r2SCAN+rVV10 with HSE06 band edges gives CuAu(101) on Si3N4(0001) (β-silicon nitride structure) an electron Schottky barrier of 3.74 eV.
r2SCAN+rVV10 with HSE06 band edges predicts that the Ni(111)/ZrS$_{3}$ monolayer junction (remark: the sheet didn't stay whole; this method failed a lab check: a barrier's change between two contacts, against spectra) has an electron Schottky barrier of 0.223 eV and a hole Schottky barrier of 1.801 eV.
r2SCAN with HSE06 band edges gives AlGaAs$_{2}$(001) with a Tl overlayer (remark: this method failed a lab check: a barrier's change between two contacts on one III–V crystal; this method failed a lab check: a barrier's change between two nitrides or other such compounds on Si or Ge) an electron Schottky barrier of 1.16 eV and a hole Schottky barrier of 0.57 eV.
r2SCAN with HSE06 band edges predicts that Sr5Si3 on diamond(001) (remark: this method failed its lab check) has an electron Schottky barrier of 4.04 eV and a hole Schottky barrier of 1.25 eV.
r2SCAN with HSE06 band edges gives TiNi2Ga on AlGaN2(000-1) (remark: this method failed its lab check) an electron Schottky barrier of 1.39 eV and a hole Schottky barrier of 2.79 eV.
r2SCAN with HSE06 band edges gives 6H-SiC(000-1) with a Ca$_{5}$Sb$_{3}$ overlayer (remark: this method failed its lab check) an electron Schottky barrier of 2.10 eV and a hole Schottky barrier of 0.81 eV.
r2SCAN with HSE06 band edges gives CdS(10-10) with a VSi$_{2}$ overlayer (remark: this method failed a lab check: a barrier's change between two contacts on one III–V crystal; this method failed a lab check: a barrier's change between two nitrides or other such compounds on Si or Ge) an electron Schottky barrier of 0.32 eV and a hole Schottky barrier of 1.85 eV.
r2SCAN+rVV10 with HSE06 band edges gives cubic LuIr$_{2}$(100)/tetragonal Zr$_{3}$GeO$_{8}$(001) (remark: this method failed a lab check: a barrier's change between two metals on one substrate) an electron Schottky barrier of 1.92 eV and a hole Schottky barrier of 3.80 eV.
r2SCAN with HSE06 band edges gives Pt7Cu on Ge(111) (remark: this method failed its lab check) an electron Schottky barrier of 0.68 eV and a hole Schottky barrier of -0.02 eV.
r2SCAN with HSE06 band edges gives AlP(110) with an Ir overlayer (remark: this method failed a lab check: a barrier's change between two contacts on one III–V crystal; this method failed a lab check: a barrier's change between two nitrides or other such compounds on Si or Ge) an electron Schottky barrier of 0.48 eV and a hole Schottky barrier of 1.78 eV.
r2SCAN+rVV10 with HSE06 band edges predicts that cubic HfB$_{12}$(100)/tetragonal WO$_{3}$(001) (remark: this method failed a lab check: a barrier's change between two metals on one substrate) has an electron Schottky barrier of -0.65 eV and a hole Schottky barrier of 2.32 eV.
r2SCAN+rVV10 with HSE06 band edges predicts that cubic NiAl(110)/orthorhombic AlTaO$_{4}$(010) (remark: this method failed a lab check: a barrier's change between two metals on one substrate) has an electron Schottky barrier of 0.94 eV and a hole Schottky barrier of 4.04 eV.